First-principles data

DFT (r2SCAN) predicts that an O atom (bonded to 2 In and 1 Ga at 1.87 to 2.08 Å) in non-crystalline In–Ga–Zn oxide with [In]:[Ga]:[Zn] = 1:4:1 (non-defective cell, melt-quench realization 2) (remark: such values missed their lab check; a learned potential made the glass) has a ¹⁷O QCC (C_Q) of 4.46 MHz and an asymmetry parameter η of the electric field gradient tensor of 0.70.
HSE06 on r²SCAN geometries predicts that an O atom (bonded to 2 Ga and 1 Zn at 1.83 to 1.94 Å) in a-InGaZnO₄ at a low density of 5.53 g/cm³ (non-defective cell, melt-quench realization 1) (remark: such values missed their lab check; a learned potential made the glass) has a ¹⁷O QCC (C_Q) of 5.18 MHz.
DFT (r2SCAN) gives an O atom (bonded to 1 In, 1 Ga and 2 Zn; to 2 In and 1 Ga without the defect; 3.41 Å from the defect) at interstitial H (charge -1; as a hydroxyl; nearest metals In at 2.5 Å, In at 2.6 Å, In at 2.6 Å, In at 2.7 Å and Zn at 3.4 Å) in non-crystalline In–Ga–Zn oxide with [In]:[Ga]:[Zn] = 5:1:3 (remark: such values missed their lab check; a learned potential made the glass; it may ionize in a larger cell; metals trap two of the electrons, and in HSE06 such forms are almost never as stable as charge +1; includes a lasting rearrangement of the glass) a ¹⁷O QCC (C_Q) of -2.96 MHz and an asymmetry parameter η of the electric field gradient tensor of 0.80.
HSE06 on r²SCAN geometries gives an O atom (bonded to 2 Ga and 1 Zn; 3.11 Å from the defect) at interstitial H (charge +1; as a hydroxyl; nearest metals Ga at 2.3 Å, Zn at 2.3 Å, Ga at 2.4 Å, Ga at 2.6 Å and Zn at 2.8 Å) in amorphous Ga-Zn oxide (Ga:Zn = 1:1) (remark: such values missed their lab check; a learned potential made the glass) a ¹⁷O QCC (C_Q) of 4.55 MHz.
LAK on r²SCAN geometries gives an O atom (bonded to 1 In and 3 Zn; 2.96 Å from the defect) at an O vacancy holding one H (charge +1; as H on metal; the missing O was bonded to 4 In; nearest metals In at 1.9 Å, In at 2.3 Å, In at 2.3 Å, In at 2.4 Å and In at 3.8 Å) in non-crystalline In–Ga–Zn oxide with [In]:[Ga]:[Zn] = 5:1:6 (remark: such values missed their lab check; a learned potential made the glass) a ¹⁷O QCC (C_Q) of -2.37 MHz.
HSE06 on r²SCAN geometries predicts that an O atom (bonded to 3 In; 3.21 Å from the defect) at interstitial H (charge -1; as a hydroxyl; nearest metals Ga at 2.4 Å, In at 2.8 Å, In at 3.0 Å, In at 3.1 Å and In at 3.1 Å) in non-crystalline In–Ga–Zn oxide with [In]:[Ga]:[Zn] = 10:1:1 (remark: such values missed their lab check; a learned potential made the glass; metals trap two of the electrons, and in HSE06 such forms are almost never as stable as charge +1; includes a lasting rearrangement of the glass) has a ¹⁷O QCC (C_Q) of 5.27 MHz.
HSE06 on r²SCAN geometries gives an O atom (bonded to 3 In and 1 Ga; 3.75 Å from the defect) at an O vacancy holding one H (charge +1; as H on metal; the missing O was bonded to 3 In and 1 Zn; nearest metals In at 2.0 Å, In at 2.2 Å, Zn at 2.3 Å, In at 2.4 Å and Zn at 3.2 Å) in non-crystalline In–Ga–Zn oxide with [In]:[Ga]:[Zn] = 4:1:1 (remark: such values missed their lab check; a learned potential made the glass) a ¹⁷O QCC (C_Q) of 2.31 MHz.
LAK on r²SCAN geometries predicts that an O atom (bonded to 4 Zn at 1.88 to 2.14 Å) in amorphous Ga-Zn oxide (Ga:Zn = 1:5) (defect-free, quenched sample 1) (remark: such values missed their lab check; a learned potential made the glass) has a ¹⁷O QCC (C_Q) of 2.21 MHz.
DFT (r2SCAN) gives an O atom (bonded to 2 Ga and 1 Zn at 1.83 to 1.93 Å) in non-crystalline In–Ga–Zn oxide with [In]:[Ga]:[Zn] = 2:2:1 (non-defective cell, melt-quench realization 6) (remark: such values missed their lab check; a learned potential made the glass) a ¹⁷O QCC (C_Q) of 5.78 MHz and an asymmetry parameter η of the electric field gradient tensor of 0.53.
LAK on r²SCAN geometries gives an O atom (bonded to 1 In, 1 Ga and 1 Zn; 2.82 Å from the defect) at an O vacancy holding one H (charge -1; as H on metal; the missing O was bonded to 3 In; nearest metals In at 2.1 Å, In at 2.1 Å, In at 2.2 Å, Ga at 3.3 Å and In at 3.3 Å) in non-crystalline In–Ga–Zn oxide with [In]:[Ga]:[Zn] = 2:1:2 (remark: such values missed their lab check; a learned potential made the glass; metals trap two of the electrons, and in HSE06 such forms are almost never as stable as charge +1) a ¹⁷O QCC (C_Q) of 2.62 MHz.
LAK on r²SCAN geometries gives an O atom (bonded to 2 In and 1 Ga; 3.06 Å from the defect) at an O vacancy (charge +2; the missing O was bonded to 3 In; nearest metals In at 2.2 Å, In at 2.2 Å, In at 2.7 Å, In at 3.4 Å and In at 3.6 Å) in non-crystalline In–Ga–Zn oxide with [In]:[Ga]:[Zn] = 3:1:1 (remark: such values missed their lab check; a learned potential made the glass; includes a lasting rearrangement of the glass) a ¹⁷O QCC (C_Q) of 4.79 MHz.
LAK on r²SCAN geometries gives an O atom (bonded to 4 In at 2.19 to 2.22 Å) in amorphous indium zinc oxide with an atomic In:Zn ratio of 2:1 (non-defective cell, melt-quench realization 2) (remark: such values missed their lab check; a learned potential made the glass) a ¹⁷O QCC (C_Q) of -1.68 MHz.
HSE06 on r²SCAN geometries gives an O atom (bonded to 2 Ga and 2 Zn; 2.71 Å from the defect) at an O vacancy holding one H (charge -1; as H on metal; the missing O was bonded to 1 In and 2 Ga; nearest metals Ga at 1.9 Å, In at 2.0 Å, Ga at 2.7 Å, Zn at 3.1 Å and Zn at 3.3 Å) in non-crystalline In–Ga–Zn oxide with [In]:[Ga]:[Zn] = 2:1:1 (remark: such values missed their lab check; a learned potential made the glass; it may ionize in a larger cell; metals trap two of the electrons, and in HSE06 such forms are almost never as stable as charge +1) a ¹⁷O QCC (C_Q) of -3.67 MHz.
LAK on r²SCAN geometries predicts that an O atom (bonded to 2 Ga and 1 Zn at 1.84 to 2.12 Å) in amorphous In-Ga-Zn oxide (In:Ga:Zn = 1:3:6) (defect-free, quenched sample 2) (remark: such values missed their lab check; a learned potential made the glass) has a ¹⁷O QCC (C_Q) of -4.32 MHz.
LAK on r²SCAN geometries predicts that an O atom (bonded to 2 In and 1 Zn; to 3 In and 1 Zn without the defect; 1.77 Å from the defect) at an O vacancy (charge +2; the missing O was bonded to 2 In and 1 Zn; nearest metals In at 1.9 Å, Zn at 2.0 Å, In at 2.2 Å, In at 3.0 Å and In at 3.2 Å) in amorphous indium zinc oxide with an atomic In:Zn ratio of 5:1 (remark: such values missed their lab check; a learned potential made the glass; the structure isn't a minimum in HSE06) has a ¹⁷O QCC (C_Q) of -4.00 MHz.
DFT (r2SCAN) gives an O atom (bonded to 3 In and 1 Zn; 3.91 Å from the defect) at interstitial H (charge -1; as a hydroxyl; nearest metals Ga at 2.3 Å, In at 2.7 Å, In at 2.7 Å, Zn at 3.1 Å and In at 3.2 Å) in amorphous In-Ga-Zn oxide (In:Ga:Zn = 3:1:2) (remark: such values missed their lab check; a learned potential made the glass; metals trap two of the electrons, and in HSE06 such forms are almost never as stable as charge +1; includes a lasting rearrangement of the glass) a ¹⁷O QCC (C_Q) of -1.72 MHz and an asymmetry parameter η of the electric field gradient tensor of 0.62.